{"compound": "Na2SeF6", "space_group": "No. 162", "method": "r2SCAN", "shortest Se–F distance [angstrom]": 1.95, "shortest Na–F distance [angstrom]": 2.29}
{"compound": "LaCu2PuO2S2", "space_group": "No. 99", "method": "r2SCAN", "shortest Pu–O distance [angstrom]": 2.31, "shortest La–O distance [angstrom]": 2.36, "shortest Cu–S distance [angstrom]": 2.38}
{"compound": "Dy4N2Te3", "space_group": "No. 14", "method": "r²SCAN+rVV10", "shortest Dy–N distance [angstrom]": 2.20, "shortest Dy–Te distance [angstrom]": 3.05}
{"compound": "Ni4Pd15Pt intermetallic", "space_group": "No. 123", "method": "r2SCAN", "shortest Ni–Pd distance [angstrom]": 2.69, "Pd–Pd nearest-neighbor distance [angstrom]": 2.71, "shortest Pd–Pt distance [angstrom]": 2.73}
{"compound": "Au3InSn3 intermetallic", "space_group": "No. 148", "method": "r2SCAN", "shortest Au–Sn distance [angstrom]": 2.76, "shortest Au–In distance [angstrom]": 2.91}
{"compound": "hafnium cobalt boride (HfCoB4)", "space_group": "No. 55", "method": "r2SCAN", "B–B nearest-neighbor distance [angstrom]": 1.69, "shortest Co–B distance [angstrom]": 2.12, "shortest Hf–B distance [angstrom]": 2.47}
{"compound": "SrAg8Zn4 intermetallic", "space_group": "No. 139", "method": "r2SCAN", "Zn–Zn nearest-neighbor distance [angstrom]": 2.62, "shortest Ag–Zn distance [angstrom]": 2.70, "Ag–Ag nearest-neighbor distance [angstrom]": 2.82, "shortest Sr–Ag distance [angstrom]": 3.29}
{"compound": "radium chromium fluoride (RaCrF6)", "space_group": "No. 12", "method": "r²SCAN+U", "shortest Cr–F distance [angstrom]": 1.81, "shortest Ra–F distance [angstrom]": 2.82}
{"compound": "BaLuSi4N7", "space_group": "No. 186", "method": "r2SCAN", "shortest Si–N distance [angstrom]": 1.71, "shortest Lu–N distance [angstrom]": 2.28, "shortest Ba–N distance [angstrom]": 2.98}
{"compound": "cesium calcium neptunium bromide (CsCaNpBr6)", "space_group": "No. 163", "method": "r²SCAN+U", "shortest Ca–Br distance [angstrom]": 2.90, "shortest Np–Br distance [angstrom]": 2.92, "shortest Cs–Br distance [angstrom]": 3.65}
{"compound": "CaFeSn3 intermetallic", "space_group": "No. 107", "method": "r2SCAN", "shortest Fe–Sn distance [angstrom]": 2.48, "shortest Ca–Sn distance [angstrom]": 3.43}
{"compound": "thallium tungsten molybdenum oxide (TlW2MoO8)", "space_group": "No. 164", "method": "r²SCAN+U", "shortest W–O distance [angstrom]": 1.74, "shortest Mo–O distance [angstrom]": 2.09, "shortest Tl–O distance [angstrom]": 2.97}
{"compound": "Ru4PdGa5", "space_group": "P4/mmm", "method": "r2SCAN", "shortest Ru–Ga distance [angstrom]": 2.54, "shortest Pd–Ga distance [angstrom]": 2.68}
{"compound": "Rh3IrAl4 intermetallic", "space_group": "No. 47", "method": "r2SCAN", "shortest Rh–Al distance [angstrom]": 2.57, "shortest Ir–Al distance [angstrom]": 2.58}
{"compound": "BiGaTe3", "space_group": "P21/m", "method": "r²SCAN+rVV10", "shortest Ga–Te distance [angstrom]": 2.54, "shortest Bi–Te distance [angstrom]": 3.03}
{"compound": "lanthanum zinc germanide (LaZn2Ge2)", "space_group": "No. 139", "method": "r2SCAN", "shortest Zn–Ge distance [angstrom]": 2.57, "shortest La–Ge distance [angstrom]": 3.25}
{"compound": "barium copper neptunium sulfide (Ba2CuNpS5)", "space_group": "No. 36", "method": "r²SCAN+rVV10", "shortest Cu–S distance [angstrom]": 2.25, "shortest Np–S distance [angstrom]": 2.56, "shortest Ba–S distance [angstrom]": 3.02}
{"compound": "LiReCl6", "space_group": "C2/m", "method": "r²SCAN+rVV10", "shortest Re–Cl distance [angstrom]": 2.31, "shortest Li–Cl distance [angstrom]": 2.43}
{"compound": "Ca3Cd4ZnO8", "space_group": "C2/m", "method": "r2SCAN", "shortest Zn–O distance [angstrom]": 2.17, "shortest Cd–O distance [angstrom]": 2.25, "shortest Ca–O distance [angstrom]": 2.33}
{"compound": "La2YAs3", "space_group": "P-3m1", "method": "r²SCAN+rVV10", "shortest Y–As distance [angstrom]": 2.96, "shortest La–As distance [angstrom]": 3.06}
{"compound": "C13H15NO5", "space_group": "No. 2", "method": "r²SCAN+rVV10", "shortest C–H distance [angstrom]": 1.08, "shortest C–N distance [angstrom]": 1.16, "shortest O–N distance [angstrom]": 1.22, "shortest C–O distance [angstrom]": 1.35, "C–C nearest-neighbor distance [angstrom]": 1.38}
{"compound": "Zr3RhCu2 intermetallic", "space_group": "No. 123", "method": "r2SCAN", "shortest Zr–Cu distance [angstrom]": 2.80, "shortest Zr–Rh distance [angstrom]": 2.83}
{"compound": "Np2O2Cl4F", "space_group": "No. 65", "method": "r2SCAN", "shortest Np–O distance [angstrom]": 2.04, "shortest Np–F distance [angstrom]": 2.30, "shortest Np–Cl distance [angstrom]": 2.70}
{"compound": "Ba3PdBi2 intermetallic", "space_group": "No. 62", "method": "r²SCAN+rVV10", "shortest Pd–Bi distance [angstrom]": 2.94, "shortest Ba–Pd distance [angstrom]": 3.29}
{"compound": "rubidium gold hydride (RbAuH)", "space_group": "No. 65", "method": "r²SCAN+rVV10", "shortest Au–H distance [angstrom]": 1.68, "shortest Rb–H distance [angstrom]": 2.91}
{"compound": "Sc3Mg2In intermetallic", "space_group": "No. 123", "method": "r2SCAN", "shortest Sc–In distance [angstrom]": 3.09, "shortest Sc–Mg distance [angstrom]": 3.10}
{"compound": "Nd2Zn5Pb intermetallic", "space_group": "No. 63", "method": "r2SCAN", "Zn–Zn nearest-neighbor distance [angstrom]": 2.52, "shortest Zn–Pb distance [angstrom]": 2.71, "shortest Nd–Zn distance [angstrom]": 3.09}
{"compound": "Ca2Ga intermetallic", "space_group": "No. 62", "method": "r2SCAN", "shortest Ca–Ga distance [angstrom]": 3.08}
{"compound": "C16H4F10N4", "space_group": "No. 2", "method": "r²SCAN+rVV10", "shortest C–H distance [angstrom]": 1.08, "shortest C–F distance [angstrom]": 1.33, "shortest C–N distance [angstrom]": 1.33, "C–C nearest-neighbor distance [angstrom]": 1.36}
{"compound": "K2NaGaO3", "space_group": "Cmme", "method": "r2SCAN", "shortest Ga–O distance [angstrom]": 1.83, "shortest Na–O distance [angstrom]": 2.30, "shortest K–O distance [angstrom]": 2.75}
{"compound": "sodium titanium sulfide (NaTi3S6)", "space_group": "No. 148", "method": "r2SCAN", "shortest Ti–S distance [angstrom]": 2.42, "shortest Na–S distance [angstrom]": 2.89}
{"compound": "indium ruthenium oxide (InRu2O6)", "space_group": "No. 164", "method": "r2SCAN", "shortest Ru–O distance [angstrom]": 1.95, "shortest In–O distance [angstrom]": 2.14}